Simulation summary

Calculations on a Ga atom (neighbours O at 1.89, 1.91 and 1.91 Å; nearest metal Zn at 2.97 Å; 2.06 Å from the defect) with the most spin in its sphere at an O vacancy holding one H (charge 0; as H on metal; the missing O was bonded to 3 Ga; nearest metals Ga at 2.0 Å, Ga at 2.0 Å, Ga at 2.1 Å, Ga at 3.2 Å and Ga at 3.4 Å) in amorphous ternary oxide containing gallium and zinc in a mole ratio of 5 to 1 with LAK on r²SCAN geometries (remark: a learned potential made the glass; it may ionize in a larger cell; this form is never the stable one in HSE06) yield a net s spin on the atom (in its PAW sphere) of 0.217 electrons, a net p spin on the atom (in its PAW sphere) of 0.102 electrons and a net d spin on the atom (in its PAW sphere) of -0.001 electrons.
Calculations on an In atom (neighbours O at 2.07, 2.11, 2.14, 2.15 and 2.35 Å; nearest metal Zn at 3.04 Å; 4.22 Å from the defect) at an O vacancy holding one H (charge 0; as H on metal; the missing O was bonded to 1 In, 1 Ga and 1 Zn; nearest metals In at 2.0 Å, Zn at 2.2 Å, Ga at 2.4 Å, Zn at 3.1 Å and Zn at 3.2 Å) in In-Ga-Zn oxide (amorphous, 1:1:2 metal atomic ratio) with r²SCAN (remark: a learned potential made the glass; it may ionize in a larger cell; this form is never the stable one in HSE06) yield a net s spin on the atom (in its PAW sphere) of 0.004 electrons, a net p spin on the atom (in its PAW sphere) of 0.002 electrons and a net d spin on the atom (in its PAW sphere) of 0.002 electrons.
Calculations on an In atom (neighbours O at 2.07, 2.08, 2.09, 2.24 and 2.25 Å; nearest metal Zn at 3.13 Å; 4.28 Å from the defect) at an O vacancy holding one H (charge 0; as H on metal; the missing O was bonded to 2 In and 2 Zn; nearest metals In at 2.0 Å, Zn at 2.2 Å, Zn at 2.2 Å, In at 2.2 Å and Ga at 2.7 Å) in amorphous InGaZnO4 with a low mass density of 5.24 g cm⁻³ with LAK on r²SCAN geometries (remark: a learned potential made the glass; it may ionize in a larger cell; this form is never the stable one in HSE06) yield a net s spin on the atom (in its PAW sphere) of 0.005 electrons, a net p spin on the atom (in its PAW sphere) of 0.004 electrons and a net d spin on the atom (in its PAW sphere) of 0.001 electrons.
With LAK on r²SCAN geometries, we obtain for an O atom (neighbours Ga at 1.82 Å (which has 5 O), In at 2.08 Å (5 O), In at 2.27 Å (5 O); 3.35 Å from the defect) at an O vacancy with one H 2.7 Å away (charge 0; as H on metal; the missing O was bonded to 2 In and 2 Ga; the metals nearest to the vacant site are In at 1.9 Å, Ga at 2.1 Å, In at 2.2 Å, Ga at 2.5 Å and Ga at 3.6 Å) in amorphous ternary oxide containing indium and gallium in a mole ratio of 2 to 1 (remark: a learned potential made the glass; this form is never the stable one in HSE06) a net s spin on the atom (in its PAW sphere) of 0.004 electrons and a net p spin on the atom (in its PAW sphere) of 0.037 electrons.